Task: estimate the HSE result for Sn_Ga with an additional H near the a-SiO₂/a-InGaZnO₄ interface, model 2 (at a depth of 6.3 Å in amorphous InGaZnO₄ from interface 1) (remark: one site in one model; not checked against measurements).
Answer: binding energy (positive if bound) relative to interstitial H 5.0 Å into the amorphous InGaZnO₄, Fermi level at the VBM of amorphous InGaZnO₄ 0.56 eV and binding energy (positive if bound) relative to interstitial H 5.0 Å into the amorphous InGaZnO₄, Fermi level at the CBM of amorphous InGaZnO₄ 0.56 eV